DFT results

Task: estimate the r²SCAN result for CoPt5 (P-62m, No. 189).
Answer: highest spin moment of any atom 2.377 μB

Q: What does AM05 give for MnS (I-4m2, No. 119)?
A: The highest spin moment of any atom is 3.874 μB.
Experiment gives MnS (α, Fm-3m) an ordered moment of 5 μB (for Mn, low temperature, neutron diffraction).

Task: estimate the r2SCAN+rVV10 result for ilmenite-type NaMnCl3 (+3% biaxial strain in the (11-20) plane, other dimensions held).
Answer: highest spin moment of any atom 4.602 μB

Task: estimate the MS1 result for NaRuF6 (R-3) (+1% biaxial strain in the (0001) plane, other dimensions held).
Answer: highest spin moment of any atom 2.170 μB, E(ε) − E(0) -0.525 meV per atom and avg. in-plane stress (+ = tension) 0.128 GPa

Task: estimate the MS1 result for InFeBr6 (P-1, No. 2).
Answer: highest spin moment of any atom 3.878 μB

Q: What does r2SCAN+SOC give for Au2CrO2 (P-3m1, No. 164)?
A: The highest spin moment of any atom is 2.707 μB and the maximum absolute local orbital moment is 0.026 μB.

Q: What does r2SCAN+rVV10 give for YCrF6 (Fm-3m, No. 225) (on the lattice of YTiF6)?
A: The highest spin moment of any atom is 2.569 μB.

Q: What does HSE12s give for ordered MnS0.75Te0.25 (Cm, No. 8) (remark: not the ground state)?
A: The highest spin moment of any atom is 4.654 μB.

Q: What does SCAN0 give for Ba2CuNiO4 (C2/m, No. 12) (-1% biaxial strain in the (001) plane)?
A: The highest spin moment of any atom is 0.683 μB.

Q: What does PBEsol+U give for Mg2ZnCo2O5 (Imm2, No. 44)?
A: The highest spin moment of any atom is 2.511 μB.

Q: What does r²SCAN give for VSi2I6 (C2/m, No. 12)?
A: The highest spin moment of any atom is 2.639 μB.

Task: estimate the TPSSh result for Rb2VMnF6 (Fm-3m, No. 225).
Answer: highest spin moment of any atom 4.623 μB